We ran r²SCAN shifted to the HSE06 gap + spin-orbit coupling on Bi3NF6 (space group Pbcm) and found that its refractive index at long wavelengths is 2.03, its electronic permittivity is 4.13, its refractive index at 589 nm is 2.10, its birefringence at long wavelengths is 0.104, its birefringence at 589 nm is 0.129 and its Abbe number is 21.
When Na2Rb2P2Se6 (space group C2/m) is calculated with r²SCAN+rVV10 shifted to the HSE06 gap, the refractive index at long wavelengths is 2.11, the electronic permittivity is 4.44, the refractive index at 589 nm is 2.21, the birefringence at long wavelengths is 0.174, the birefringence at 589 nm is 0.204 and the Abbe number is 14.
When ZnNdFrSe3 (space group Cmcm) is calculated with r²SCAN+rVV10 shifted to the HSE06 gap, the refractive index at long wavelengths is 2.31, the electronic permittivity is 5.35, the refractive index at 589 nm is 2.46, the birefringence at long wavelengths is 0.118, the birefringence at 589 nm is 0.153 and the Abbe number is 11.
We ran r²SCAN+rVV10 shifted to the HSE06 gap on Ba9La2S12 (space group C2/m) and found that its refractive index at long wavelengths is 2.14, its electronic permittivity is 4.58, its refractive index at 589 nm is 2.24, its birefringence at long wavelengths is 0.007, its birefringence at 589 nm is 0.010 and its Abbe number is 14.